hybrid DFT (HSE06) predicts that a nearest-neighbor As_Ga–B_Ga pair in zinc blende GaAs (F-43m) (charge +1, spin 1/2, about Cs symmetry, nucleus: As with 1 As at 2.49 Å and 3 Ga at 2.49 Å, 4.15 Å from the atom with the most spin, mean of 2 alike) (remark: the isotropic part lacks core polarization; in a test radical the isotropic part was over 25% off the all-electron value) has an isotropic ⁷⁵As hyperfine coupling a of 35.0 MHz and an axial ⁷⁵As hyperfine coupling b (A∥ = a + 2b) of 27.1 MHz.